Calculated properties

Formula; System; Theory; Remark; Result
Mn replacing Ti at the (101) twin boundary in C54-phase TiSi2; one solute atom per 0.80 nm², with a the shortest axis and c the longest; DFT-r2SCAN; "not checked against measurements; the host has moments that may be an artifact"; "Rice-Wang change in the work of separation per solute atom (negative if embrittling) (solute at its most stable site on either fracture surface) -0.80 eV; change in the work of separation per area (solute at its most stable site on either fracture surface) -0.16 J/m²; free-surface segregation energy from a substitutional site in bulk TiSi2 (negative if bound) (solute at its most stable site on either fracture surface) -0.87 eV"
Cl solute atom at the [001] symmetric tilt Σ5 (210) grain boundary in face-centred cubic Au; one solute atom per 0.76 nm²; RPBE; only its sign in r2SCAN was checked against measurements; Rice-Wang change in the work of separation per solute atom (negative if embrittling) (solute at its most stable site on either fracture surface) -1.68 eV
Au solute atom in the [001]-tilt Σ5 (310) symmetric grain boundary of bcc Mo; one solute atom per 0.78 nm²; DFT-r2SCAN; only its sign was checked against measurements; "Rice-Wang change in the work of separation per solute atom (negative if embrittling) (solute at its most stable site on either fracture surface) -1.54 eV; change in the work of separation per area (solute at its most stable site on either fracture surface) -0.31 J/m²"